We ran r²SCAN on CaCoN$_{2}$Sr [C2/m, monoclinic] and found that its number of 3d electrons per cobalt atom in filled states is 7.4, its barycentre of the filled part of the Co 3d band referenced to the valence band edge E$_{v}$ is -2.74 eV, its number of 2p electrons per nitrogen atom in filled states is 4.6 and its barycentre of the filled part of the N 2p band referenced to the valence band edge E$_{v}$ is -3.12 eV. We ran r²SCAN on Al$_{3}$Gd [R$\bar{3}$m, rhombohedral] and found that its number of 5d electrons per gadolinium atom in filled states is 2.7, its E$_{F}$-referenced center of mass of the occupied Gd 5d partial DOS is -2.26 eV, its number of 4f electrons per gadolinium atom in filled states is 7.0, its E$_{F}$-referenced center of mass of the occupied Gd 4f partial DOS is -4.94 eV, its number of 3p electrons per aluminum atom in filled states is 2.0 and its E$_{F}$-referenced center of mass of the occupied Al 3p partial DOS is -3.10 eV. We ran r²SCAN on CsNb(PO4)2 [C2/m] and found that its number of 2p electrons per oxygen atom in filled states is 5.0 and its barycentre of the filled part of the O 2p band referenced to the valence band edge E$_{v}$ is -2.76 eV. We ran r²SCAN on F$_{8}$H$_{2}$K$_{2}$Ti [P2$_{1}$/c, monoclinic] and found that its number of 2p electrons per fluorine atom in filled states is 5.6 and its barycentre of the filled part of the F 2p band referenced to the valence band edge E$_{v}$ is -1.43 eV.